[r2SCAN+rVV10] 2H-WS2, Sr-for-W substitution (SrW): distance from the Sr atom to its nearest neighbour, S (charge 0) = 2.61 Å, displacement of the Sr atom from the lattice site (charge 0) = 0.28 Å